Calculated properties

[DFT (PBEsol)] rhombohedral Zn2HfSnO6 [R3, rhombohedral], at 16 GPa: relative volume variation = -7.145 %